Simulation summary

| Compound | Symmetry | Case | Method | Computed Eg^dir [eV] | measured |
|---|---|---|---|---|---|
| lithium bismuthate | No. 15 | - | GGA-PBE | 0.947 | LiBiO3 (Pccn): optical gap 1.7 eV (diffuse reflectance) |
| Zr2HfO6 | I4/mmm | at 4.5 GPa | r²SCAN | 4.213 | - |
| NbBiLi2O6 | No. 225 | - | WC | 0.801 | - |
| Al2Te3 | R3 | +4.5% shear strain between [1-100] and [0001] | HSE06@PBE | 1.298 | unstrained Al2Te3 (hexagonal, P63mc): band gap 2.2 eV |